With hybrid DFT (HSE06), we obtain for Li replacing Ca in CaMgSi [Pnma] a trap level Et − Ev (−/0) of 0.00 eV and a trap depth Ec − Et (−/0) of 0.29 eV. With r2SCAN with HSE06 band edges, we obtain for interstitial O in CaGaO(BO3) [Ccc2] a trap level Et − Ev (0/+) of 1.57 eV, a trap depth Ec − Et (0/+) of 4.29 eV, a trap level Et − Ev (−/0) of 2.97 eV, a trap depth Ec − Et (−/0) of 2.88 eV, a trap level Et − Ev (2−/−) of 3.19 eV and a trap depth Ec − Et (2−/−) of 2.67 eV. With hybrid DFT (HSE06), we obtain for O replacing As in luzonite-type Ga3AlAs4 (remark: further charges may be stable) a trap level Et − Ev (−/+) of 1.20 eV and a trap depth Ec − Et (−/+) of 0.46 eV. With DD-RSH-CAM, we obtain for N replacing Se in Cu2CdSiSeS3 [Cm] (remark: further charges may be stable) a trap level Et − Ev (−/0) of 1.25 eV and a trap depth Ec − Et (−/0) of 1.42 eV.